First-principles data

## AlH3(N(CH3)3) adsorbed on Ir(111) precovered with 3.1 acac per nm², 1.61 nm² cell, acac: acetylacetonate
rev-vdW-DF2 results
remark: a bond is so stretched that an adsorbate may be little more than its pieces; the layer rearranges into a higher form than its reference, and a lower one may exist; an adsorbed state may be short-lived; it may split as it lands; the layer has a lower arrangement that the search missed; the search may have missed a lower arrangement of the layer
nearest-neighbour Al_ads–Ir_surf distance: 2.46 Å
nearest-neighbour H_ads–Ir_surf distance: 1.63 Å
d(Al–N) in the adsorbate: 2.08 Å
longest C-N bond length in the adsorbate: 1.49 Å
longest Al-H bond length in the adsorbate: 1.94 Å

## adsorbed SiCl2 on Rh(100)
detailed balance with unit sticking on optB88-vdW//rev-vdW-DF2 results
remark: the same calculation in rev-vdW-DF2 missed its lab check on binding energies; some starts fell apart, so it may be short-lived
log10 k_des(200 °C) in s⁻¹: -19.6
log10 k_des(300 °C) in s⁻¹: -13.3
log10 k_des(400 °C) in s⁻¹: -8.9

## (2×1)-reconstructed Si0.5Ge0.5(100) with each dimer atom capped by a single Cl, O atom (in Cl2MoO2; bonded to Mo, and to Si of the surface) of reacted MoO2Cl2 (turned into Cl3MoO2 (with Cl from the slab, on Si)), surface coverage 0.82 nm⁻²
r2SCAN ΔSCF on r2SCAN+rVV10 geometries results
remark: its lab check passed, but had no case like this; one random arrangement of the alloy; other products may be lower; less sure, as electrons probably drifted into a level that the hole pulls down
O 1s BE (vs. E_vac of the adsorbate-free surface, one-point calibration to experiment): 536.74 eV

## Sn_Ga near the a-HfO2/a-InGa3Zn2O8 interface, distance from interface 1 into the amorphous InGa3Zn2O8: 1.2 Å
TASK results
remark: one site in one model; one charge is only metastable; the glass itself may hold the carrier; includes a wider rearrangement of the stack; the same calculation in HSE06 missed its lab check
defect level (+1/-1) above E_V of a-InGa3Zn2O8: 3.33 eV

## surface Mo–N(CH3)2 bond scission, Mo(N(CH3)2)4* → Mo(N(CH3)2)3* + N(CH3)2*, on Mo(321) with 5.4 preadsorbed Al per nm², periodic surface cell of 1.67 square nanometres
RPBE//rev-vdW-DF2 results
remark: the reactant is unbound in this method, so this means little; the top lies below the separated reactants or products
activation barrier relative to the adsorbed reactant: -0.06 eV

## α-cristobalite SiO2(101) with 4.9 single silanols per nm², surface O atom (bonded to Si, and to W of the adsorbate; 0.4 Å below the adsorbate-free surface's top heavy atom) beside the adsorbed product of the step O-WCl3(OH)* + H2O → O-WCl2(OH)2* + HCl (earlier: WCl5 binds at O-H and loses Cl as HCl, then H2O replaces the grafted group's Cl with OH, releasing HCl), coverage 0.61 per nm²
PBEsol ΔSCF on r2SCAN+rVV10 geometries results
remark: its lab check passed, but had no case like this; the product may have lower forms
O 1s BE (vs. E_vac of the adsorbate-free surface, one-point calibration to experiment): 537.54 eV
O 1s BE shift from the substrate signal: -0.40 eV

## pristine Cu(110), ordered monolayer of the amine C6H7N (R-NH2 → RNH2*, R = phenyl)
BEEF-vdW on rev-vdW-DF2 geometries results
remark: not checked against measurements; a thicker slab binds a little more weakly; a small difference, which magnifies errors
reaction energy ΔE_r per molecule inserted into the monolayer (from 3.19 to 3.72 molecules/nm², negative if downhill): -0.5 eV
reaction energy ΔE_r per molecule inserted into the monolayer (from 3.72 to 4.46 molecules/nm², negative if downhill): 0.0 eV

## the aqueous conversion of [Pb(C3H4N2)2(H2O)4]²⁺ (distorted pentagonal pyramidal, singlet, ligand bound by 2 ring N, protonated at ring N ×2) to [Pb(C3H4N2)2(H2O)2]²⁺ (seesaw, singlet, ligand bound by 2 ring N, protonated at ring N ×2), balanced by liquid water; ligand, in any protonation state: pyrazole
r2SCAN-D4/SMD//B3LYP-D4 with no outer waters results
remark: not checked against measurements
standard Gibbs energy change at 25 °C: -7.5 kJ/mol

## GaF3(01-12) with one added GaF3 unit, reaction Ga* + 3 F* + 2 SiBr4(g) → GaFBr2(g) + 2 SiFBr3(g) at the added Ga atom (originally bonded to 6 F), 2.01 nm² cell
RPBE//r2SCAN+rVV10 results
remark: r2SCAN+rVV10 missed its lab check on which materials etch
overall energy of reaction per atom etched: -1.02 eV

## Co substituting for W at the coincidence interface of tetragonal WSi2(110) with Si-terminated 3C-SiC(111), one solute atom per 0.71 nm², matched at 4:9 surface cells, rotated by 0.2°, SiC strained by -1.7% and -2.5%
r2SCAN results
remark: this method missed its lab check; an idealized interface, with no sites tried inside the SiC
Rice-Wang ΔW_sep per solute, solute retained on the cleaved WSi2 surface (< 0 embrittling): -0.75 eV
solute effect on work of separation, ΔW_sep per unit area, solute on the WSi2 cleavage surface: -0.17 J/m²

## amorphous InGaO_x (In/Ga = 1/1), O atom (neighbours Ga at 1.88 Å (which has 4 O), Ga at 1.98 Å (5 O), In at 2.20 Å (5 O), In at 2.61 Å (5 O); 2.25 Å from the defect) at an O vacancy (charge 0; the missing O was bonded to 3 In and 1 Ga; nearest metals In at 1.7 Å, In at 2.0 Å, In at 2.4 Å, Ga at 2.4 Å and Ga at 3.4 Å), 1 eV broadening, energies calibrated against the measured ZnO peak
r2SCAN with a full core hole results
remark: not checked against measurements; a learned potential made the glass
cross section at the 1st of 3 maxima in the O K-edge NEXAFS spectrum: 0.84 Mb
σ_abs at O K-edge peak 2 of 3: 1.01 Mb
photoabsorption cross-section σ at the 3rd of 3 O K-edge peaks: 0.34 Mb

## sp²-bonded a-BN, reaction B-N + H2S → B-SH + H-N of one molecule with one B-N bond, reactant state with the molecule at one representative scissile bond (1.51 Å), target B centre bound to 3 N, leaving-group N bound to 3 B at 102° and 125° to the scissile bond
r2SCAN+rVV10 results
remark: the glass is a bond-switching model
net charge on the attacked B by Bader partitioning: 2.27 e
net atomic charge of the leaving N from Bader analysis: -2.25 e
net atomic charge of the molecule's S from Bader analysis: 0.04 e
net Bader charge on the transferring H: 0.02 e

## Hhfac adsorbed on Al/Cu-terminated η2-CuAl(001) (axes b < c < a), Hhfac: hexafluoroacetylacetone (enol)
rev-vdW-DF2 results
remark: this method missed its lab check on binding energies
harmonic free energy of adsorption at 10 Pa and 200 °C: -1.47 eV
harmonic free energy of adsorption at 10 Pa and 300 °C: -1.16 eV
harmonic free energy of adsorption at 10 Pa and 400 °C: -0.86 eV

## dissociation of adsorbed CH3CH2CH2CH2 into adsorbed CH3CH2CH2CH and H on Si/Ti-terminated C54 TiSi2(131) (a < b < c setting)
optB88-vdW//rev-vdW-DF2 results
remark: not checked against measurements
reaction energy at infinite separation of the adsorbed species: 0.00 eV

## Bi substituting for Ru in amorphous Ru72B28, average over sites
r2SCAN results
remark: not checked against measurements; a learned potential made the glass; some hops differ from the host atom's; sites were chosen for an easy hop of the host's atom
E_bind to an adjacent Ru vacancy (> 0 for attraction): 0.95 eV

## free-standing (011) slab of polar orthorhombic (Pca21) Hf0.5Zr0.5O2 with 8 cation layers, polar c axis, layer-by-layer Hf/Zr ordering, 5 adsorbed H2O per face per 37 Å² surface unit cell
r2SCAN+rVV10 results
remark: this method missed its lab check; includes the effect of the field from its faces' net charge; the bare film is only metastable
reaction energy per H2O taken up by the bare film (negative if exothermic): -1.248 eV

## amorphous GaZnO_x (Ga/Zn = 1/5), Zn atom (bonded to 4 O; 3.24 Å from the defect) at an O vacancy (charge +2; the missing O was bonded to 2 Ga and 1 Zn; nearest metals Zn at 2.3 Å, Ga at 2.9 Å, Ga at 2.9 Å, Zn at 3.0 Å and Zn at 3.2 Å)
LAK on r2SCAN geometries results
remark: such values missed their lab check; a learned potential made the glass; includes a lasting rearrangement of the glass; the sign means little, as η is near 1
C_Q (e²qQ/h) of ⁶⁷Zn: 31.6 MHz

## SiFN(CH3)2* → N(CH3)2* + SiF* on the Si-terminated HfSi(210) surface (b < c < a)
r2SCAN+rVV10//rev-vdW-DF2 results
remark: not checked against measurements
reaction energy at infinite separation of the adsorbed species: 1.02 eV

## ferroelectric orthorhombic HfO2, magnesium-vacancy pair (Mg_Hf–V_O), charge +1, spin 1/2, on the O site with 3 Hf at a mean 2.10 Å, about C1 symmetry, nucleus: O with 1 Mg at 2.06 Å and 3 Hf at 2.10 to 2.21 Å, 2.86 Å from the atom with the most spin
r2SCAN on HSE06 geometries results
remark: this charge is never the stable one; the electron may be partly the host's own
net spin within the atom's Voronoi cell: 0.026 electrons

## SiMe3(NHSiMe3) adsorbed on bare hexagonal La2O3(0001), non-dissociative adsorption, θ = 0.83 nm⁻²
ωB97M-V//r2SCAN+rVV10 results
remark: not checked against measurements
E_ads (negative for stable adsorption): -0.95 eV

## reaction HfH(NH2)CpCl* → HfH(NH2)(Cp)* + Cl* on Hf/N-terminated HfN(100)
optB88-vdW//rev-vdW-DF2 results
remark: the same calculation in rev-vdW-DF2 missed its lab check
activation barrier relative to the adsorbed reactant: 0.36 eV

## 4H-SiC, boron-vacancy pair (B_C–V_Si), h site of Si, k site of C, net magnetization 1 μB in the +2 charge state and 0 μB in the +1 charge state, +1 charge state in a metastable structure
HSE06 results
remark: it has rearranged away from the named sites; a lower state was found; one charge is never the lowest (negative U); the same atoms are lower as another defect
mass-weighted structural difference ΔQ = (Σ m_i ΔR_i²)^½ between charge states +2 and +1: 0.87 amu^½ Å
largest single-atom relaxation between charge states +2 and +1: 0.08 Å

## the reaction SiH2Cl2* → SiH2Cl* + Cl* on Si-terminated NbSi2(10-12) precovered with 3.9 N(CH3)2 per nm², 1.53 nm² cell
harmonic transition-state theory on rev-vdW-DF2 results
remark: this method missed its lab check on clean surfaces' barriers; the surface itself rearranges; the barrier may be far too high, as the path may not begin at the reactant's lowest pose; the layer rearranges into a higher form than its reference, and a lower one may exist; getting through the layer probably has a higher barrier; the saddle is mainly another motion than the bond's breaking; further bonds break past the saddle
log10 of the reverse rate constant in s⁻¹ at 300 °C, per site at unit coverages: 2.3

## 5-fold site on the FeF3(01-12) surface, reaction Fe* + 3 F* + HBr(g) → Fe vacancy + FeF2Br(g) + HF(g) at a top Fe atom (originally bonded to 5 F), in-plane supercell area: 1.33 nm2
RPBE//r2SCAN+rVV10 results
remark: r2SCAN+rVV10 missed its lab check on which materials etch
overall energy of reaction per atom etched: 2.09 eV